Calculated properties

DFT (r2SCAN) predicts that the (110) surface of YMgAu2 [Fm-3m] has a surface energy of 1.05 J/m2.

DFT (r2SCAN) gives the MnFeSi2(211) surface [Fm-3m, No. 225] a surface energy of 1.55 J/m2.

DFT (r2SCAN) predicts that the ordered Ga0.5Al0.5N(11-20) surface [R3m, No. 160] has a surface energy of 2.24 J/m2.

DFT (r2SCAN) gives the (100) surface of L10 MnIr [P4/mmm] a surface energy of 2.67 J/m2.

DFT (r2SCAN) predicts that the (0001) surface of MgV2B6 [P6/mmm] has a surface energy of 1.70 J/m2.

r²SCAN+rVV10 gives the (111) surface of LiThSb2 [Pbcm] a surface energy of 0.96 J/m2.

DFT (r2SCAN) gives the Mo2NH2(110) surface [Fdd2, No. 43] (remark: perhaps lowered by a distortion) a surface energy of 0.29 J/m2.

DFT (r2SCAN) gives the Pb2BiSn2PTe4(010) surface [Cm, No. 8] a surface energy of 0.35 J/m2.

DFT (r2SCAN) predicts that the VWMo(21-31) surface [P3m1, No. 156] has a surface energy of 3.67 J/m2.

DFT (r2SCAN) gives the K3Na4Mn12Ga4As12Te4(0001) surface [P-3m1, No. 164] a surface energy of 0.32 J/m2.

DFT (r2SCAN) predicts that the RbBaSb(100) surface [Pnma, No. 62] has a surface energy of 0.31 J/m2.

DFT (PBEsol) predicts that the (11-20) surface of CaCuZn4 [P-6m2] has a surface energy of 1.15 J/m2.

DFT (r2SCAN) predicts that the MgIn2SiP4(211) surface [I-42m, No. 121] has a surface energy of 0.92 J/m2.

r²SCAN+U gives the Mg4VO5(11-20) surface [R-3m, No. 166] a surface energy of 2.39 J/m2.

DFT (r2SCAN) gives the half-Heusler HfCoSb(110) surface [F-43m, No. 216] (NM calculation) a surface energy of 1.94 J/m2.

DFT (PBEsol) predicts that the BaAg4Cd(201) surface [Cmmm, No. 65] has a surface energy of 0.74 J/m2.